second transition state in the aqueous cleavage of the Si-Si bond of Si(OH)3-SiH3 (a cluster model of silicon) by OH⁻, 2 further explicit waters, etchant at 1 mol/L, associative path; at this point: Si-Si breaks by ωB97M-V/SMD//B3LYP-D4 -> Si-Si Wiberg bond order (bond to the leaving group) 0.40, intrinsic atomic orbital charge on the central Si 1.78 e, intrinsic atomic orbital charge on the leaving Si -0.17 e
second transition state in the aqueous cleavage of the Si-Si bond of SiH2(OH)-Si(GeH3)3 (a cluster model of SiGe) by HF2⁻, 3 further explicit waters, etchant at 1 mol/L, associative path; at this point: Si-Si breaks by ωB97M-V/SMD//B3LYP-D4 -> Si-Si Wiberg bond order (bond to the leaving group) 0.23, intrinsic atomic orbital charge on the central Si 1.36 e, intrinsic atomic orbital charge on the leaving Si -0.33 e
the second transition state in the aqueous cleavage of the Si-Si bond of Si(SiH3)(OH)F-SiH3 (a cluster model of silicon) by HF, 3 further explicit waters, etchant at 1 mol/L, associative path; at this point: Si-Si breaks by ωB97M-V/SMD//B3LYP-D4 -> Si-Si Wiberg bond order (bond to the leaving group) 0.20, intrinsic atomic orbital charge on the central Si 1.56 e, intrinsic atomic orbital charge on the leaving Si -0.24 e
aqueous SiH2F-SiH3, before any attack on the bond shown by the dash by ωB97M-V/SMD//B3LYP-D4 -> Si-Si Wiberg bond order (bond to the leaving group) 0.98, intrinsic atomic orbital charge on the central Si 0.93 e, intrinsic atomic orbital charge on the leaving Si 0.37 e, HOMO energy -10.294 eV, LUMO energy (may be a diffuse state) 0.876 eV
intermediate in the aqueous oxidation of the Si-Si bond of Si(OH)3-SiH3 (a cluster model of silicon) by H2O2, 4 further explicit waters, etchant at 1 mol/L, multistep oxidation; at this point: adduct by ωB97M-V/SMD//B3LYP-D4 -> Si-Si Wiberg bond order (bond to the leaving group) 0.84, intrinsic atomic orbital charge on the central Si 1.51 e, intrinsic atomic orbital charge on the leaving Si 0.28 e
second transition state in the aqueous oxidation of the Si-Si bond of Si(GeH3)(SiH3)(OH)-SiH3 (a cluster model of SiGe) by peracetic acid, 3 further explicit waters, etchant at 1 mol/L, multistep oxidation; at this point: H transfer by ωB97M-V/SMD//B3LYP-D4 -> Si-Si Wiberg bond order (bond to the leaving group) 0.92, intrinsic atomic orbital charge on the central Si 0.67 e, intrinsic atomic orbital charge on the leaving Si 0.35 e
third transition state in the aqueous oxidation of the Si-Si bond of Si(SiH3)(OH)2-SiH3 (a cluster model of silicon) by H2O2, 3 further explicit waters, etchant at 1 mol/L, multistep oxidation; at this point: Si-O forms, Si-Si breaks, O-O breaks and 3 H transfers by ωB97M-V/SMD//B3LYP-D4 -> Si-Si Wiberg bond order (bond to the leaving group) 0.67, intrinsic atomic orbital charge on the central Si 1.21 e, intrinsic atomic orbital charge on the leaving Si 0.29 e
first intermediate in the aqueous cleavage of the Si-Si bond of Si(SiH3)(OH)2-SiH3 (a cluster model of silicon) by HF2⁻, 3 further explicit waters, etchant at 1 mol/L, associative path; at this point: adduct by ωB97M-V/SMD//B3LYP-D4 -> Si-Si Wiberg bond order (bond to the leaving group) 0.91, intrinsic atomic orbital charge on the central Si 1.12 e, intrinsic atomic orbital charge on the leaving Si 0.29 e, Si-F Wiberg bond order (new bond) 0.41
the first intermediate in the aqueous cleavage of the Si-Si bond of SiH2(OH)-Si(SiH3)2GeH3 (a cluster model of SiGe) by F⁻, 3 further explicit waters, etchant at 1 mol/L, associative path; at this point: adduct by ωB97M-V/SMD//B3LYP-D4 -> Si-Si Wiberg bond order (bond to the leaving group) 0.89, intrinsic atomic orbital charge on the central Si 0.97 e, intrinsic atomic orbital charge on the leaving Si -0.19 e, Si-F Wiberg bond order (new bond) 0.36
first transition state in the aqueous cleavage of the Si-Si bond of Si(OH)3-SiH2CH3 (a cluster model of carbon-doped silicon) by OH⁻, 3 further explicit waters, etchant at 1 mol/L, associative path; at this point: Si-O forms by ωB97M-V/SMD//B3LYP-D4 -> Si-Si Wiberg bond order (bond to the leaving group) 0.88, intrinsic atomic orbital charge on the central Si 1.51 e, intrinsic atomic orbital charge on the leaving Si 0.52 e, Si-O Wiberg bond order (forming bond) 0.19
first transition state in the aqueous cleavage of the Si-Si bond of Si(OH)-Si across the dimer of a nine-atom cage cut from Si(100) and capped with H (a cluster model of silicon) by HF2⁻, 3 further explicit waters, etchant at 1 mol/L, associative path; at this point: Si-F forms and 2 H transfers by ωB97M-V/SMD//B3LYP-D4 -> Si-Si Wiberg bond order (bond to the leaving group) 0.91, intrinsic atomic orbital charge on the central Si 0.69 e, intrinsic atomic orbital charge on the leaving Si 0.01 e, Si-F Wiberg bond order (forming bond) 0.18
the first transition state in the aqueous cleavage of the Si-Si bond of Si(SiH3)(OH)2-SiH3 (a cluster model of silicon) by H2F3⁻, 3 further explicit waters, etchant at 1 mol/L, associative path; at this point: Si-F forms and 3 H transfers by ωB97M-V/SMD//B3LYP-D4 -> Si-Si Wiberg bond order (bond to the leaving group) 0.92, intrinsic atomic orbital charge on the central Si 1.10 e, intrinsic atomic orbital charge on the leaving Si 0.33 e, Si-F Wiberg bond order (forming bond) 0.23
first transition state in the aqueous oxidation of the Si-Si bond of Si(SiH3)2F-SiH3 (a cluster model of silicon) by peracetic acid, 3 further explicit waters, etchant at 1 mol/L, multistep oxidation; at this point: Si-O forms and 2 H transfers by ωB97M-V/SMD//B3LYP-D4 -> Si-Si Wiberg bond order (bond to the leaving group) 0.93, intrinsic atomic orbital charge on the central Si 0.58 e, intrinsic atomic orbital charge on the leaving Si 0.36 e, Si-O Wiberg bond order (forming bond) 0.36